DFT results

amorphous InGaZnO4 generated with a cooling rate of 3 K/ps, O atom (bonded to 1 In, 1 Ga and 2 Zn; 3.32 Å from the defect) at an O vacancy holding one H (charge +1; as H on metal; the missing O was bonded to 1 In and 2 Ga; nearest metals Ga at 1.5 Å, Ga at 2.0 Å, In at 2.5 Å, In at 3.2 Å and Ga at 3.6 Å) / DFT (r2SCAN) (remark: such values missed their lab check; a learned potential made the glass; includes a lasting rearrangement of the glass) / quadrupole coupling C_Q of ¹⁷O: -3.41 MHz / field-gradient asymmetry η: 0.52